Formula	Symmetry	Functional	Remark	ΔHf [eV/atom]
CuAgCdGeSe2Te2	P1	GGA-PBEsol	-	-0.20
Ag2Sb2MnTe6	C2/m	HSE	-	-0.18
HfNbS4	P-3m1, no. 164	r²SCAN	doubtful: it includes the strain energy of another functional's geometry	-1.48
CoFe6	R-3m	MACE-MPA-0 (machine-learned potential)	-	0.11